With PET-MAD-S 1.6 (machine-learned potential), we obtain for Ge₆Se₅Te [C2/m] (-3% strain applied along the [100] axis) a strain-induced change in total energy of 3.706 meV per atom and a uniaxial stress (tension positive) of -1.612 GPa.
With SevenNet-0 (machine-learned potential), we obtain for LaYFe2CSi2 [Cm] (+2.4% uniaxial strain along [010]) a strain-induced change in total energy of 3.403 meV per atom and a uniaxial stress (tension positive) of 2.811 GPa.
Calculations on NaLiZnS2 [P3m1] (+1.5% biaxial strain in the (0001) plane) with PET-OMat-S (machine-learned potential) yield a strain-induced change in total energy of 2.681 meV per atom and a direction-averaged in-plane stress σip (positive for tension) of 1.449 GPa.
With r2SCAN+D3(BJ), we obtain for SbSe₂ [C2/m] (ε_biax = +3% in the (001) plane) a strain-induced change in total energy of 7.258 meV per atom and a direction-averaged in-plane stress σip (positive for tension) of 1.316 GPa.
Calculations on MnNi5 [P-62m] (-1.5% biaxial strain in the (0001) plane) with HSE12s (remark: doubtful) yield a strain-induced change in total energy of 5.274 meV per atom and a direction-averaged in-plane stress σip (positive for tension) of -4.213 GPa.
Calculations on CdTl₄P₄Se [R3m] (+1.2% strain applied along the [1-100] axis) with PBEsol yield a strain-induced change in total energy of 0.725 meV per atom and a uniaxial stress (tension positive) of 0.769 GPa.
With PET-MAD-S 1.6 (machine-learned potential), we obtain for Ti3MoC3N [R3m] (-1.5% biaxial strain in the (10-10) plane) a strain-induced change in total energy of 7.304 meV per atom and a direction-averaged in-plane stress σip (positive for tension) of -7.849 GPa.
Calculations on Mg₂Hg₃Te₅ [I-4m2] (ε_biax = -0.8% in the (001) plane) with PBEsol yield a strain-induced change in total energy of 0.526 meV per atom and a direction-averaged in-plane stress σip (positive for tension) of -0.308 GPa.
Calculations on C14 TiCr₂ [P6₃/mmc] (under biaxial strain of -2.25% in the (10-10) plane, other dimensions fixed) with CHGNet 0.3.0 (machine-learned potential) yield a strain-induced change in total energy of 18.94 meV per atom and a direction-averaged in-plane stress σip (positive for tension) of -10.84 GPa.
With r2SCAN, we obtain for Sn₇Ge₇Si₂ [P3m1] (under biaxial strain of -3% in the (10-10) plane, other dimensions fixed) a strain-induced change in total energy of 25.15 meV per atom and a direction-averaged in-plane stress σip (positive for tension) of -5.061 GPa.
Calculations on Li6UO6 [R-3m] (+3% biaxial strain in the (0001) plane, other dimensions held) with PBEsol yield a strain-induced change in total energy of 12.30 meV per atom and a direction-averaged in-plane stress σip (positive for tension) of 5.434 GPa.
With PBEsol, we obtain for BaSn2Te3 [P-3m1] (-1.2% uniaxial strain along [0001]) a strain-induced change in total energy of 0.620 meV per atom and a uniaxial stress (tension positive) of -0.446 GPa.
Calculations on Mg₂GeSe₄ [Fd-3m] (under biaxial strain of +1.5% in the (001) plane, other dimensions fixed) with PET-OMat-S (machine-learned potential) yield a strain-induced change in total energy of 3.639 meV per atom and a direction-averaged in-plane stress σip (positive for tension) of 1.560 GPa.
Calculations on C₁₀H₁₂N₂O₈S₂ [P-1] (ε_biax = -1% in the (001) plane) with rVV10 yield a strain-induced change in total energy of 0.110 meV per atom and a direction-averaged in-plane stress σip (positive for tension) of -0.193 GPa.
With MS1, we obtain for Nb [Im-3m] ([110]–[001] shear strain: +1.8%) (remark: doubtful: the k-mesh, or the interpolation on it, may be too coarse) a strain-induced change in total energy of 0.439 meV per atom and a shear stress σs of 0.354 GPa.
With r2SCAN, we obtain for SnGeSe₂ [C2/m] (-1% strain applied along the [0001] axis) a strain-induced change in total energy of 0.560 meV per atom and a uniaxial stress (tension positive) of -0.660 GPa.
With r2SCAN+D3(BJ), we obtain for InGa₄AlN₆ [P3] (-1.5% strain along [0001], no Poisson relaxation) a strain-induced change in total energy of 3.258 meV per atom and a uniaxial stress (tension positive) of -5.671 GPa.
With MACE-MPA-0 (machine-learned potential), we obtain for CsInBiH [P3m1] (under biaxial strain of +2% in the (0001) plane, other dimensions fixed) a strain-induced change in total energy of 4.894 meV per atom and a direction-averaged in-plane stress σip (positive for tension) of 1.089 GPa.
Calculations on In₄AsPSb₂ [I-4] ([001]–[110] shear strain: +2.25%) with MACE-MPA-0 (machine-learned potential) yield a strain-induced change in total energy of 1.342 meV per atom and a shear stress σs of 0.602 GPa.
Calculations on TiPt₅P [P4/mmm] (ε_biax = +3% in the (001) plane) with PET-OMat-S (machine-learned potential) yield a strain-induced change in total energy of 24.19 meV per atom and a direction-averaged in-plane stress σip (positive for tension) of 8.160 GPa.
With CHGNet 0.3.0 (machine-learned potential), we obtain for ZrFeCo₄ [F-43m] (ε_biax = -3.6% in the (001) plane) a strain-induced change in total energy of 19.94 meV per atom and a direction-averaged in-plane stress σip (positive for tension) of -7.423 GPa.
Calculations on BiO₂ [C2/c] (ε_biax = -3% in the (100) plane) with HSE06 (remark: doubtful: two programs disagree under PBEsol) yield a strain-induced change in total energy of 14.82 meV per atom.
With r2SCAN, we obtain for Zn7HgSe7Te [P3m1] (+2% uniaxial strain along [0001]) a strain-induced change in total energy of 2.833 meV per atom and a uniaxial stress (tension positive) of 1.967 GPa.
Calculations on ScICl [P1] (+1.5% biaxial strain in the (001) plane, other dimensions held) with rev-vdW-DF2 yield a strain-induced change in total energy of 2.445 meV per atom and a direction-averaged in-plane stress σip (positive for tension) of 1.030 GPa.
With r2SCAN, we obtain for Sr₂TaNO₃ [Immm] (ε_biax = +3% in the (001) plane) a strain-induced change in total energy of 24.04 meV per atom and a direction-averaged in-plane stress σip (positive for tension) of 8.342 GPa.
Calculations on AgSnGaF₆ [P3] (ε_biax = +1.5% in the (0001) plane) with rev-vdW-DF2 yield a strain-induced change in total energy of 1.342 meV per atom and a direction-averaged in-plane stress σip (positive for tension) of 1.360 GPa.
Calculations on Zr3TiO8 [P-43m] (+2.4% biaxial strain in the (001) plane, other dimensions held) with PBEsol yield a strain-induced change in total energy of 18.48 meV per atom and a direction-averaged in-plane stress σip (positive for tension) of 11.26 GPa.
With CHGNet 0.3.0 (machine-learned potential), we obtain for SnSiO₄ [P312] (ε_biax = -1.5% in the (0001) plane) (remark: doubtful: the cell's symmetry or starting geometry may have kept it from a lower structure) a strain-induced change in total energy of 2.809 meV per atom and a direction-averaged in-plane stress σip (positive for tension) of -1.750 GPa.
With PBEsol, we obtain for C15 Au₂Pb (ε_biax = -1% in the (001) plane) a strain-induced change in total energy of 1.781 meV per atom and a direction-averaged in-plane stress σip (positive for tension) of -1.323 GPa.
With PET-OMat-S (machine-learned potential), we obtain for Ni₇Mg [Fm-3m] (under biaxial strain of +1% in the (001) plane, other dimensions fixed) a strain-induced change in total energy of 2.523 meV per atom and a direction-averaged in-plane stress σip (positive for tension) of 3.500 GPa.
Calculations on Hf₂Sn₃S₄Se₆ [P3m1] (ε_biax = -0.75% in the (0001) plane) with rev-vdW-DF2 yield a strain-induced change in total energy of 1.256 meV per atom and a direction-averaged in-plane stress σip (positive for tension) of -1.047 GPa.
Calculations on GaSb [Pa-3] (under biaxial strain of +1.6% in the (111) plane, other dimensions fixed) with PET-OMAD-S (machine-learned potential) yield a strain-induced change in total energy of 4.464 meV per atom and a direction-averaged in-plane stress σip (positive for tension) of 1.640 GPa.